We ran phonons alone in r²SCAN, at 300 K on Pd4As3Se5 (R3, no. 146) and found that its electron mean free path λ at 300 K (r2SCAN, with any SOC correction) is 6.4 nm and its r2SCAN electron-phonon resistivity at 300 K, SOC-corrected where applicable is 50.39 μΩ·cm.
We ran phonons alone in r²SCAN, at 300 K on Ho4As3S (I4/mmm, no. 139) and found that its electron mean free path λ at 300 K (r2SCAN, with any SOC correction) is 14.9 nm and its r2SCAN electron-phonon resistivity at 300 K, SOC-corrected where applicable is 18.15 μΩ·cm.